Calculated properties

1. Pt2AgZn (R-3m, #166): r2SCAN resistivity–mean free path product along the worst axis 11.7 ×10⁻¹⁶ Ω m²
2. Ba3ScZr2O9 (P-3m1, #164): r2SCAN N_5d(E_F) of Ba in states/(eV·Ba atom) 0.034, N_3d(E_F) of Sc in states/(eV·Sc atom) 0.007, N_4d(E_F) of Zr in states/(eV·Zr atom) 0.007, N_2p(E_F) of O in states/(eV·O atom) 0.57
3. La6AsP2Se3 (C2/m): r2SCAN+rVV10 enthalpy of formation -2.12 eV/atom
4. CoCuGa2 (P4/mmm): r2SCAN (remark: metallic, and in good metals electrons carry most of the heat) B/G ratio 2.74, longitudinal sound velocity 5.04 km s⁻¹, shear wave velocity 2.50 km s⁻¹, mean acoustic wave velocity 2.80 km s⁻¹, θ_D 360 K, minimum lattice thermal conductivity 1.0 W/m-K
5. Ca4InGeN2 (Amm2): r2SCAN volume 20.7 A^3/atom
6. Zr2Ti3Ru (R-3m, #166): r2SCAN EFG V_zz (Zr) 10.8 ×10²¹ V/m², zirconium electric field gradient (EFG) asymmetry parameter 0.00, magnitude of e²qQ/h at the Zr site 45.9 MHz, maximum zirconium nuclear quadrupole resonance (NQR) frequency 13.8 MHz, EFG V_zz (Ti) 2.16 ×10²¹ V/m², titanium electric field gradient (EFG) asymmetry parameter 0.90
7. NiAuO2 (P63/mmc, #194): r2SCAN+U N_3d(E_F) of Ni in states/(eV·Ni atom) 0.36, N_5d(E_F) of Au in states/(eV·Au atom) 0.57, N_2p(E_F) of O in states/(eV·O atom) 0.47
8. YZnGa6 (Cmmm): r2SCAN d_NN(Zn–Ga) 2.57 Å, NN Ga–Ga separation 2.58 Å, d_NN(Y–Ga) 2.97 Å
9. NaNd2OsO6 (P21/c, #14): r2SCAN θ_CW without 4f moments -76 K
10. MgZnGa (C2/m, #12): r2SCAN (remark: metallic, and in good metals electrons carry most of the heat) B/G ratio 2.93, longitudinal sound velocity 4.32 km s⁻¹, shear wave velocity 2.09 km s⁻¹, mean acoustic wave velocity 2.35 km s⁻¹, θ_D 270 K, minimum lattice thermal conductivity 0.70 W/m-K
11. BaLaPd10 (Pmmm, #47): r2SCAN spectral width of the hyperbolic regime 0.00 eV, mean interband ε″ (800–2500 nm) 31
12. Sc5Au2Ga2 (Cmce, #64): r2SCAN NN Ga–Ga separation 2.48 Å, d_NN(Sc–Au) 2.80 Å, d_NN(Sc–Ga) 2.80 Å
13. Fe4Pt5Zn (P4/mmm, #123): r2SCAN compression modulus 214 GPa
14. Sc3RhZn3Ge2 (P-62m, #189): r2SCAN (remark: metallic, and in good metals electrons carry most of the heat) B/G ratio 1.94, longitudinal sound velocity 5.36 km s⁻¹, shear wave velocity 2.96 km s⁻¹, mean acoustic wave velocity 3.30 km s⁻¹, θ_D 382 K, minimum lattice thermal conductivity 0.95 W/m-K
15. Cs2RbZrOF5 (I4mm, #107): r2SCAN energy offset between the first and second valence bands 0.00 eV
16. YRh5Sb2 (Immm): r2SCAN mean Bader basin volume V_Bader of Y 16.0 Å3, mean Bader basin volume V_Bader of Rh 18.3 Å3, mean Bader basin volume V_Bader of Sb 18.6 Å3
17. C15H16INO3 (P21, #4): r2SCAN+rVV10 n(N 2p) per atom summed over filled states 3.4, N 2p-band center vs. VBM (occupied states) -5.30 eV, n(I 5p) per atom summed over filled states 5.0, I 5p-band center vs. VBM (occupied states) -0.78 eV
18. Mg4Pd2Au3 (C2/m, #12): r2SCAN unscreened Drude plasma frequency ħω_p 6.49 eV, smallest principal Drude plasma energy ħω_p 6.00 eV, plasmonic figure of merit −ε′/ε″ at 633 nm 1.9, solar absorptance α_s (opaque) 24 %, T_lum (film thickness 10 nm) 44 %, spectral width of the hyperbolic regime 0.00 eV
19. CaHAsO4 (P2/c): r2SCAN d_NN(H–O) 1.20 Å, d_NN(As–O) 1.67 Å, d_NN(Ca–O) 2.36 Å
20. chromium pentafluoride (Pnma, #62): r2SCAN+U+rVV10 Curie–Weiss θ -4.2 K
21. Ca2As3 (P2/c): r2SCAN shear modulus 29.1 GPa, elastic modulus (E) 72.1 GPa, Poisson's coefficient ν 0.24, density ρ 4.21 g/cm3, B 45.6 GPa, Ranganathan–Ostoja-Starzewski anisotropy index 0.30
22. C11H11N3O2 (P-1, #2): r2SCAN+rVV10 shifted to the HSE06 gap refractive index in the long-wavelength limit 2.03, high-frequency dielectric constant ε_∞ 4.13, refractive index n (λ = 589 nm) 2.62, long-wavelength birefringence 0.968, birefringence Δn at 589 nm 1.968, E_onset (direct absorption, α = 1/μm) 1.98 eV
23. sodium hexanitrorhodate(III) (R-3m, #166): r2SCAN shifted to the HSE06 gap refractive index in the long-wavelength limit 1.82, high-frequency dielectric constant ε_∞ 3.32, refractive index n (λ = 589 nm) 1.88, long-wavelength birefringence 0.233, birefringence Δn at 589 nm 0.249, V-number 20
24. RbPbCuCl6 (C2, #5): r2SCAN+rVV10 volume 30.0 A^3/atom
25. CrSO4·5H2O (P-1, #2): HSE06 largest absolute integrated magnetization in any Cr atomic sphere 3.18 μ_B
26. V7Ni (Im-3m, #229): r2SCAN volume 12.8 A^3/atom
27. Nb4ZnSi (P4/mcc, #124): r2SCAN shear modulus 107 GPa, elastic modulus (E) 269 GPa, Poisson's coefficient ν 0.26, density ρ 7.80 g/cm3, B 185 GPa, Ranganathan–Ostoja-Starzewski anisotropy index 0.14
28. Li2PaS3 (C2/m, #12): HSE06 computed band gap 1.93 eV
29. C2H2Cu3I2N3 (P2/c, #13): r2SCAN+rVV10 mean Bader basin volume V_Bader of Cu 16.1 Å3, mean Bader basin volume V_Bader of C 8.9 Å3, mean Bader basin volume V_Bader of N 13.2 Å3, mean Bader basin volume V_Bader of H 5.8 Å3, mean Bader basin volume V_Bader of I 39.6 Å3
30. NbP2Se6 (P1, #1): HSE06 largest absolute integrated magnetization in any Nb atomic sphere 0.64 μ_B
31. (NH4)2SnP4O13 (P-1, #2): r2SCAN+rVV10 m_e* 0.82 m₀
32. TaVRuAl (F-43m, #216): r2SCAN n(Al 3p) per atom summed over filled states 2.4, occupied Al 3p band centre relative to E_F -3.46 eV